Computed values

YZrRhIr (P4mm, #99) by r²SCAN -> distance between the nearest zirconium and rhodium atoms 2.80 Å, distance between the nearest zirconium and iridium atoms 2.81 Å, distance between the nearest yttrium and iridium atoms 3.02 Å
Bi2IrMg8 (C2/m) by r²SCAN -> distance between the nearest magnesium and iridium atoms 2.65 Å, shortest Mg–Mg bond length 2.73 Å, distance between the nearest magnesium and bismuth atoms 2.97 Å
C$_{20}$H$_{20}$AsF$_{6}$O$_{4}$S$_{8}$ (P-1, #2) by r2SCAN+rVV10 -> distance between the nearest carbon and hydrogen atoms 1.08 Å, distance between the nearest carbon and oxygen atoms 1.34 Å, shortest C–C bond length 1.35 Å, distance between the nearest carbon and sulfur atoms 1.73 Å, distance between the nearest arsenic and fluorine atoms 1.74 Å
Na$_{2}$TlHgCl$_{6}$ (R3, #146) by r2SCAN+rVV10 -> distance between the nearest mercury and chlorine atoms 2.62 Å, distance between the nearest sodium and chlorine atoms 2.74 Å, distance between the nearest thallium and chlorine atoms 2.75 Å
Rh$_{3}$Bi$_{14}$ (Fddd, #70) by r2SCAN+rVV10 -> distance between the nearest rhodium and bismuth atoms 2.83 Å, shortest Bi–Bi bond length 3.15 Å
GeTaF$_{7}$ (P2$_{1}$/m, #11) by r2SCAN+rVV10 -> distance between the nearest tantalum and fluorine atoms 1.87 Å, distance between the nearest germanium and fluorine atoms 1.92 Å
CaPuBr$_{6}$ (R-3, #148) by r2SCAN+U -> distance between the nearest plutonium and bromine atoms 2.77 Å, distance between the nearest calcium and bromine atoms 2.91 Å
Ca$_{5}$CuAu$_{2}$ (Pbam, #55) by r²SCAN -> distance between the nearest calcium and copper atoms 2.86 Å, distance between the nearest calcium and gold atoms 3.09 Å
Te2Se (Pnnm) by r2SCAN+rVV10 -> shortest Te–Te bond length 2.75 Å, distance between the nearest tellurium and selenium atoms 2.84 Å
Rb$_{2}$MgVF$_{6}$ (Fm-3m, #225) by r2SCAN+U -> distance between the nearest magnesium and fluorine atoms 2.01 Å, distance between the nearest vanadium and fluorine atoms 2.11 Å, distance between the nearest rubidium and fluorine atoms 2.91 Å
AcSbS (P4/nmm, #129) by r2SCAN+rVV10 -> distance between the nearest actinium and sulfur atoms 3.02 Å, shortest Sb–Sb bond length 3.02 Å
Mg$_{8}$RuAu$_{2}$ (Immm, #71) by r²SCAN -> distance between the nearest magnesium and gold atoms 2.78 Å, distance between the nearest magnesium and ruthenium atoms 2.80 Å
Sr2Ir2Cu (Immm) by r²SCAN -> shortest Ir–Ir bond length 2.48 Å, distance between the nearest iridium and copper atoms 2.63 Å, distance between the nearest strontium and copper atoms 3.12 Å
RbInCrCl$_{6}$ (C2, #5) by r2SCAN+U+rVV10 -> distance between the nearest chromium and chlorine atoms 2.40 Å, distance between the nearest indium and chlorine atoms 2.47 Å, distance between the nearest rubidium and chlorine atoms 3.23 Å
Mn$_{3}$Ti$_{3}$Sn$_{2}$O$_{16}$ (Cm, #8) by r2SCAN+U -> distance between the nearest manganese and oxygen atoms 1.88 Å, distance between the nearest titanium and oxygen atoms 1.91 Å, distance between the nearest tin and oxygen atoms 2.01 Å
Sc$_{4}$PdGa$_{3}$ (Pmm2, #25) by r²SCAN -> shortest Ga–Ga bond length 2.65 Å, distance between the nearest palladium and gallium atoms 2.70 Å, distance between the nearest scandium and palladium atoms 2.78 Å, distance between the nearest scandium and gallium atoms 2.79 Å
Rb$_{2}$SrZrSe$_{4}$ (P2/m, #10) by r2SCAN+rVV10 -> distance between the nearest zirconium and selenium atoms 2.69 Å, distance between the nearest strontium and selenium atoms 3.03 Å, distance between the nearest rubidium and selenium atoms 3.30 Å
C$_{14}$H$_{15}$ClN$_{2}$O$_{2}$S (P-1, #2) by r2SCAN+rVV10 -> distance between the nearest hydrogen and nitrogen atoms 1.02 Å, distance between the nearest carbon and hydrogen atoms 1.08 Å, distance between the nearest carbon and oxygen atoms 1.23 Å, distance between the nearest carbon and nitrogen atoms 1.33 Å, shortest C–C bond length 1.36 Å, distance between the nearest carbon and sulfur atoms 1.69 Å
ScTe$_{3}$ (Cmcm, #63) by r2SCAN+rVV10 -> shortest Te–Te bond length 3.00 Å, distance between the nearest scandium and tellurium atoms 3.01 Å
LaRuPF (P4/nmm) by r²SCAN -> distance between the nearest ruthenium and phosphorus atoms 2.34 Å, distance between the nearest lanthanum and fluorine atoms 2.58 Å
Sr2Mo2O5N (Pmmm) by r2SCAN+U -> distance between the nearest molybdenum and nitrogen atoms 1.97 Å, distance between the nearest molybdenum and oxygen atoms 1.97 Å, distance between the nearest strontium and oxygen atoms 2.76 Å
Ti$_{3}$Mo$_{2}$ (R-3m, #166) by r²SCAN -> shortest Mo–Mo bond length 2.53 Å, distance between the nearest titanium and molybdenum atoms 2.67 Å
Y$_{2}$NiCoO$_{6}$ (R-3, #148) by r2SCAN+U -> distance between the nearest cobalt and oxygen atoms 1.88 Å, distance between the nearest nickel and oxygen atoms 2.00 Å, distance between the nearest yttrium and oxygen atoms 2.23 Å
gadolinium scandium oxide (Imma, #74) by r²SCAN -> distance between the nearest scandium and oxygen atoms 2.07 Å, distance between the nearest gadolinium and oxygen atoms 2.24 Å